First-principles data

Formula & System & Theory & Minimum nonbonded F(ads)···In(surf) distance [angstrom] & Largest C-F bond length change upon adsorption [angstrom] \\
\hline
octafluorocyclobutane adsorbed on bare InP(110) & coverage 0.68 per nm², intact & r²SCAN+rVV10 & 2.89 & 0.016 \\